compound; space group; system; functional; root-mean-square displacement of the atoms from their lattice sites [Å]; largest principal strain against the perfect crystal at equal volume (in any cell, uncertain by up to 2 points) [%]; mean number of Ta neighbors of an interstitial
Ta; Im-3m, no. 229; B atoms randomly occupying interstitial sites, concentration of 3.0 per 100 host sites; DFT (PBEsol); 0.14; 0.5; 6